At the MEAM (force field) level, Co3Fe2Mn in P4/mmm, no. 123 ((110) biaxial strain, ε = -1.2%) shows a strain energy of 4.127 meV atom⁻¹ and a direction-averaged in-plane stress σ_ip (positive for tension) of -4.895 GPa.